| crystal | space group | system | functional | remark | energy of substitution [eV] |
|---|---|---|---|---|---|
| Ca3InO | Pm-3m | Hf dopant on a Ca site, substitution level 1/21 | N12 | doubtful: it includes the strain energy of another functional's geometry | 0.4 |